HfZrSn2O8 [P-1], superlattice, 1/1 stacking by mBJ → mean electron mass 0.51 electron masses
MnFeNi [I4mm] by DFT (PBEsol) (remark: doubtful) → net moment 0.2 μB per atom
zirconium disulfide, atomically thin sheet, bilayer, parallel stacking, S over Zr by HSE06 hybrid DFT → calculated band gap 1.7 eV
CoNiTa4 [P4/nmm], superlattice, 2/2 stacking by DFT (PBEsol) → density 13.79 g/cm³, mean distance to the nearest neighbour 2.535 Å, lattice constant a 4.160 Å, lattice constant c 11.71 Å, mean distance from Ni to its 8 nearest neighbours 2.545 Å, mean distance from Co to its 8 nearest neighbours 2.541 Å
ordered AlSb0.5As0.5 [P-4m2], superlattice, 1/1 stacking by PBE0 → calculated band gap 2.1 eV
Cd2ZnSe2Te [Imm2] by HSE06@PBE → calculated band gap 1.1 eV
Bi2Te2Se, sheet by PBE+D3 → electron affinity 4.5 eV
ordered Al0.5Ga0.5N [P3m1], superlattice, 2/2 stacking by HSE06@PBE → calculated band gap 4.1 eV
strontium titanate [P4mm] by GW (G0W0@PBE) (remark: doubtful: the step to a band edge, which was taken from another method's bands, may not hold here) → calculated band gap 3.4 eV [measured: SrTiO3 (Pm-3m): band gap = 3.2 eV (bulk)]
WCo2Al [P4/mmm] by EAM (force field) → elastic constant C11 241.9 GPa, elastic constant C12 48.54 GPa, elastic constant C13 138.1 GPa, elastic constant C33 249.4 GPa, elastic constant C44 76.24 GPa, highest zone-centre vibration of the computed cell 317.1 cm⁻¹
ordered In0.5Ga0.5Se, atomically thin sheet, bilayer, parallel stacking, Se over Se by r2SCAN+D3(BJ) (remark: doubtful) → ionization potential 6.2 eV
MnNF [Cmmm] by DFT (PBEsol) → calculated band gap 0.0 eV
MoVTe2Se2 [P3m1] by rev-vdW-DF2 → density 6.850 g/cm³, mean distance to the nearest neighbour 2.585 Å, lattice constant a 3.435 Å, lattice constant c 13.28 Å, mean distance from Te to its 3 nearest neighbours 2.717 Å
Pt3SnPbTeS [R3m], superlattice, 2/2 stacking by MACE-MPA-0 (machine-learned potential) (remark: doubtful: it relaxed to a cell whose proportions differ from the given one's by over 8%) → energy of formation -0.3 eV per atom
Li6O2BrCl [P4/mmm], superlattice, 1/1 stacking by MACE-MPA-0 (machine-learned potential) → volume 12 Å³ per atom
HfZrGeSiO8 [P2], superlattice, 2/2 stacking by rSCAN (remark: doubtful) → mean electron mass 3.05 electron masses